First-principles data

r2SCAN+rVV10 run on otherwise H-covered 4H-SiC(000-1), reaction H2(g) + Cl* → H* + HCl(g) (exchange with a surface group; the two bonds swap partners) at a surface C atom, H on an adjacent C, 0.98 nm² surface cell (remark: not checked against measurements) finished: energy barrier measured from the adsorbed state = 2.67 eV, E_TS relative to separated reactants = 2.62 eV, reverse activation barrier measured from the adsorbed final state = 3.46 eV
HSE06-D3(BJ)//r2SCAN+rVV10 run on hydroxylated wurtzite ZnO(0001) with 5.6 bridging OH/nm², reaction OH* + aniline → NHPh* + H2O (surface group's replacement), in-plane supercell area 1.08 nm² (remark: not checked against measurements; a more strongly bound state lies off this path; the polar slab has an unscreened field; the product isn't quite the equation's) finished: energy barrier measured from the adsorbed state = 0.32 eV, max(E_j − E_i) over all states i and later states j of the reaction path, including the desorbed state = 1.68 eV